At the r2SCAN+rVV10 level, a C atom (bonded to 3 H and Si; one of 3 alike) of intact adsorbed SiMe3(NEt2) on bare W(110) slab (adsorbed at an areal density of 0.88/nm²) shows a minimum bond distance r<sub>min</sub>(C–H) of 1.09 Å, a longest C-H bond distance of 1.10 Å, an internuclear distance of the carbon-silicon bond of 1.87 Å and a vertical position with respect to the top non-H surface atom prior to adsorption of 3.2 Å.
At the r2SCAN+rVV10 level, a C atom (bonded to 3 H and N; one of 8 alike) of intact adsorbed Zr(NMe2)4 on Al<sub>2</sub>O<sub>3</sub> (amorphous, 7.2 surface OH per nm²) (adsorbed at an areal density of 0.45/nm²) (remark: one small patch, and a learned potential made the glass; the surface is metastable, as it has a lower form; at best metastable, as a reacted form is lower) shows a minimum bond distance r<sub>min</sub>(C–H) of 1.09 Å, a longest C-H bond distance of 1.10 Å, an internuclear distance of the carbon-nitrogen bond of 1.47 Å and a vertical position with respect to the top non-H surface atom prior to adsorption of 0.5 Å.